compound  symmetry  system  functional  remark  result
In$_7$P$_3$As$_4$  #160  -  PET-OMAD-S (machine-learned potential)  -  ΔE$_f$ -0.19 eV/atom
ordered Hf$_{0.25}$Ti$_{0.75}$  #123  -  HSE  -  calculated bandgap energy 0.00 eV
Ca2BiNbO6  C2/m  -  GGA-PBEsol  -  mean atomic volume 13.8 Å³ per atom
GeSi$_8$C  #160  -  r2SCAN+rVV10  -  calculated bandgap energy 0.00 eV
hcp Li  P63/mmc  -  r²SCAN  -  N(E) within ~0.4 eV of E$_F$ 0.433 states/eV per atom
TiMoS4  R3m  -  HSE06+D3(BJ)  -  mean atomic volume 17.2 Å³ per atom
Zr$_2$Tl  #139  -  r²SCAN  -  lowest zone-centre optic mode frequency (negative when imaginary) 117.1 1/cm
LuRhF$_6$  #148  -  PET-OMat-S (machine-learned potential)  without LO-TO splitting  highest phonon wavenumber at q = 0 (without LO–TO splitting) 610 1/cm
In4BNP4  Cm  -  DFT-LDA  -  N(E) within ~0.4 eV of E$_F$ 0.059 states/eV per atom
Mg2HgZn2Se5  R3m  -  r²SCAN  -  conduction-band effective mass 0.13 m₀
Ti$_2$Pt$_2$GeSi  #160  -3% equibiaxial strain in (0001), other strain components zero  r²SCAN  -  average distance from each atom to its closest neighbor 2.496 angstrom; distance from germanium to the closest atom in its first coordination shell 2.508 angstrom; maximum distance from Ge to its first-shell neighbors 2.565 angstrom
CrFe4Pt  F-43m  -  HSE  -  calculated bandgap energy 0.00 eV